[DFT-r2SCAN] Y3Ga2As2 (yttrium gallium arsenide) (R-3m, no. 166): crystal density = 5.71 g cm⁻³, E_compound − E_competing phases = 19 meV per atom, E_coh = 4.75 eV/atom, Fermi-level density of states = 0.27 per eV per atom
[DFT-r2SCAN] Na2Mg(CO3)2 (P-3): crystal density = 2.52 g cm⁻³, E_coh = 5.27 eV/atom [measured: Na2Mg(CO3)2 (R-3): density = 2.729 g/cm³ (288 K)]
[DFT-PBEsol] PtIrO4 (Fdd2): crystal density = 11.79 g cm⁻³, Fermi-level density of states = 0.36 per eV per atom
[DFT-r2SCAN] intermetallic Au4Zn3Al5 (P-43m, no. 215): crystal density = 8.55 g cm⁻³, E_compound − E_competing phases = 27 meV per atom, E_coh = 3.35 eV/atom, Fermi-level density of states = 0.34 per eV per atom
[DFT-PBEsol] K4Li3Be3(BF4)F12 (P-43n, no. 218): crystal density = 2.12 g cm⁻³
[DFT-PBEsol] Ba4Pd3Si5 (barium palladium silicide) (R3, no. 146): crystal density = 5.74 g cm⁻³, Fermi-level density of states = 0.45 per eV per atom
[DFT-r2SCAN] CaAgCd (Pnma): crystal density = 5.97 g cm⁻³, E_compound − E_competing phases = -13 meV per atom, E_coh = 2.35 eV/atom, Fermi-level density of states = 0.45 per eV per atom
[DFT-r2SCAN] LiMnSe2 (lithium manganese selenide) (P4/mmm, no. 123): crystal density = 4.96 g cm⁻³, E_compound − E_competing phases = 97 meV per atom, E_coh = 3.39 eV/atom, Fermi-level density of states = 0.35 per eV per atom
[r²SCAN+rVV10] Rb2CrSe2 (rubidium chromium selenide) (Immm, no. 71): crystal density = 4.21 g cm⁻³, E_compound − E_competing phases = -8 meV per atom, E_coh = 3.27 eV/atom
[DFT-r2SCAN] rhombohedral potassium iodate: crystal density = 3.98 g cm⁻³, E_compound − E_competing phases = 8 meV per atom, E_coh = 3.11 eV/atom [measured: KIO3 (triclinic, P1): density = 3.89 g/cm³]
[DFT-r2SCAN] intermetallic MgRh4Al3 (Im-3m, no. 229): crystal density = 7.98 g cm⁻³, E_compound − E_competing phases = 6 meV per atom, E_coh = 5.34 eV/atom, Fermi-level density of states = 0.18 per eV per atom
[DFT-PBEsol] Li4Zn3Ge (P-4m2): crystal density = 4.45 g cm⁻³, Fermi-level density of states = 0.21 per eV per atom
[DFT-r2SCAN] HoAg2Al (Fm-3m): crystal density = 8.76 g cm⁻³, E_compound − E_competing phases = 13 meV per atom, Fermi-level density of states = 0.32 per eV per atom
[DFT-r2SCAN] intermetallic PrMgPdZn3 (Amm2, no. 38): crystal density = 6.95 g cm⁻³, E_compound − E_competing phases = 26 meV per atom, Fermi-level density of states = 0.50 per eV per atom
[r²SCAN+rVV10] Li3Mg2Co3O8 (lithium magnesium cobalt oxide) (R-3m, no. 166): crystal density = 4.73 g cm⁻³, E_compound − E_competing phases = 8 meV per atom, E_coh = 4.99 eV/atom
[DFT-r2SCAN] Cs4PdPb2H8 (cesium palladium lead hydride) (P-3m1, no. 164): crystal density = 4.45 g cm⁻³, E_compound − E_competing phases = 39 meV per atom, E_coh = 2.32 eV/atom, Fermi-level density of states = 0.15 per eV per atom
[DFT-r2SCAN] Pr2MgGe2 (P4/mbm): crystal density = 6.00 g cm⁻³, E_compound − E_competing phases = -37 meV per atom, Fermi-level density of states = 0.34 per eV per atom
[DFT-r2SCAN] Yb3HgPbH2 (I4mm): crystal density = 10.89 g cm⁻³, E_coh = 2.72 eV/atom, Fermi-level density of states = 0.642 per eV per atom
[r²SCAN+rVV10] lead iodide (P21/m, no. 11): crystal density = 6.30 g cm⁻³, E_compound − E_competing phases = 18 meV per atom, E_coh = 2.72 eV/atom [measured: PbI2 (P-3m1): cohesive energy = 139.7 kcal/mol; PbI2 (hexagonal, P-3m1): density = 6160 kg/m³ (298 K)]
[DFT-r2SCAN] K2NiH2 (potassium nickel hydride) (Fdd2, no. 43): crystal density = 2.08 g cm⁻³, E_compound − E_competing phases = 251 meV per atom, E_coh = 2.19 eV/atom
[r²SCAN+rVV10] NaPb2BiTe4 (sodium lead bismuth telluride) (P2/m, no. 10): crystal density = 7.31 g cm⁻³, E_compound − E_competing phases = 33 meV per atom, E_coh = 3.02 eV/atom
[DFT (LDA)] AgIBr (Cm): crystal density = 6.18 g cm⁻³, Fermi-level density of states = 0.51 per eV per atom
[r²SCAN+rVV10] RhTeCl (C2/m): crystal density = 6.33 g cm⁻³, E_compound − E_competing phases = -39 meV per atom, E_coh = 3.92 eV/atom
[r²SCAN+rVV10] bismuth oxychloride (Pnma, no. 62): crystal density = 7.44 g cm⁻³, E_compound − E_competing phases = 87 meV per atom, E_coh = 3.65 eV/atom [measured: BiOCl (amorphous): density = 7.72 g/cm³ (288 K)]
[DFT-r2SCAN] HoTiTaO6 (holmium titanium tantalum oxide) (Pna21, no. 33): crystal density = 7.81 g cm⁻³, E_compound − E_competing phases = -8 meV per atom
[r²SCAN+rVV10] Cu3TaTeSe3 (R3m, no. 160): crystal density = 6.63 g cm⁻³, E_compound − E_competing phases = -1 meV per atom, E_coh = 4.42 eV/atom
[DFT-r2SCAN] NaMgSb (sodium magnesium antimonide) (F-43m, no. 216): crystal density = 3.36 g cm⁻³, E_compound − E_competing phases = 68 meV per atom, E_coh = 2.37 eV/atom
[DFT-r2SCAN] CaB2C2 (P4/mbm, no. 127): crystal density = 2.67 g cm⁻³, E_compound − E_competing phases = 22 meV per atom, E_coh = 6.35 eV/atom, Fermi-level density of states = 0.11 per eV per atom
[DFT-r2SCAN] intermetallic Y2RhIn8 (P4/mmm, no. 123): crystal density = 7.73 g cm⁻³, E_compound − E_competing phases = -2 meV per atom, E_coh = 3.53 eV/atom, Fermi-level density of states = 0.36 per eV per atom
[DFT-r2SCAN] KRhBi (P4/nmm): crystal density = 5.89 g cm⁻³, E_compound − E_competing phases = 65 meV per atom, E_coh = 3.13 eV/atom, Fermi-level density of states = 0.59 per eV per atom
[DFT-r2SCAN] Nb4PdSn2Si (niobium palladium tin silicide) (I4/mcm, no. 140): crystal density = 8.69 g cm⁻³, E_compound − E_competing phases = 31 meV per atom, E_coh = 5.57 eV/atom, Fermi-level density of states = 0.51 per eV per atom
[DFT-r2SCAN] La2TeF4 (R-3m, no. 166): crystal density = 6.31 g cm⁻³, E_compound − E_competing phases = -12 meV per atom, E_coh = 5.85 eV/atom